1. m-ZrO₂, La(Zr)–N(O) complex, charge +3, spin 1/2, on the O site with 3 Zr at a mean 2.09 Å, about C1 symmetry, nucleus: Zr with 7 O at 2.04 to 2.44 Å, 3.41 Å from the atom with the most spin: HSE06 (remark: the isotropic part lacks core polarization) axial ⁹¹Zr hyperfine coupling b (A∥ = a + 2b) -1.59 MHz
2. ZrHfO₄ (Pc), Al(Hf)–C(O) complex, polar orthorhombic phase, Hf and Zr in alternate (001) planes, charge 0, spin 1/2, on the O site with 2 Hf and 1 Zr at a mean 2.11 Å, about C1 symmetry, nucleus: Zr with 7 O at 2.09 to 2.26 Å, 3.15 Å from the atom with the most spin: DD-PBE0 on HSE06 geometries (remark: the isotropic part lacks core polarization) axial ⁹¹Zr hyperfine coupling b (A∥ = a + 2b) -1.56 MHz